DFT results

VPtSe2Te2 in Cm, monoclinic, spin spiral, turn angle 120° by rVV10 -> density of states within about 0.4 eV of the Fermi energy 0.532 states/eV per atom, largest on-site spin moment 0.829 μB, total energy difference ΔE relative to the FM-initialised state 31.85 meV per V atom
Ti2TaMoCo12 in Fmm2 by r²SCAN (remark: doubtful) -> total magnetic moment per atom 0.75 Bohr magnetons per atom
Zr6RuC in P-1, triclinic, keeping the Zr6RuO lattice by HSE -> density of states within about 0.2 eV of the Fermi energy 0.462 states/eV per atom
Zr4RuAu in P4/mmm, tetragonal by rMS-RPBEl -> density of states within about 0.2 eV of the Fermi energy 0.597 states/eV per atom
WZnO2 in R-3m, rhombohedral by GGA-PBEsol -> density of states within about 0.2 eV of the Fermi energy 0.426 states/eV per atom, ⟨vF⟩ 5.746 10⁵ m/s
MnVRh10 in Imm2 by r²SCAN (remark: not the ground state) -> computed band gap Eg 0.00 eV
Ti3Co4Cu in R-3m, rhombohedral by GGA-PBEsol (remark: without LO-TO splitting) -> highest Γ-point phonon frequency 305 cm⁻¹
fluorite CaF2, +1% uniaxial deformation along [111], cell otherwise fixed by HSE -> mean nearest-neighbour (NN) spacing 2.371 Å, smallest first-neighbour distance of calcium 2.371 Å, longest Ca–neighbour distance in the first coordination sphere 2.388 Å